delta′-NbN, at 15 GPa | PBE | relative change in volume ΔV/V0 -4.231 %
ordered InP0.5As0.5 (No. 156), (0001) biaxial strain, ε = +3% | HSEsol | theoretical direct gap Eg,dir 0.359 eV
ordered W0.75Mo0.25Ge0.5Si1.5 (No. 12) | r2SCAN | theoretical band gap 0.00 eV
rutile SnO2, (110) biaxial strain, ε = -2% | rigid-ion Morse (force field) | softest optical mode frequency at q = 0 (negative if unstable) 153.5 cm-1
gamma′-Fe4C, ferromagnetically ordered | LDA | net spin moment 1.58 μ_B/atom
Ge3Hf3N8 (No. 174), (0001) biaxial strain, ε = -2% | HSE06 | theoretical direct gap Eg,dir 2.714 eV
LiNbO3 (No. 63) | PBE | total energy with respect to the R3c structure 103.5 meV per atom
Ba2ZrTiO6 (P4/mmm), -2.25% biaxial strain in the (001) plane, other dimensions held | PBE | theoretical direct gap Eg,dir 2.379 eV
Ce2NAs (P3m1) | PBEsol | formation energy from the elements -0.87 eV atom⁻¹
InAl2P3 (P3m1), -1% uniaxial strain along [1-100] | PBE | E_strained − E_unstrained 0.772 meV per atom | uniaxial stress σ (positive in tension) -1.079 GPa
Ga6AlAs6Sb (No. 8), at 4 GPa | HSE06@PBE | theoretical band gap 1.41 eV
Bi2Te3 (No. 166), (0001) biaxial strain, ε = +1.5% | PET-OMat-S+D3(BJ) (machine-learned potential) | E_strained − E_unstrained 2.472 meV per atom | mean in-plane stress σ∥ (positive = tensile) 0.778 GPa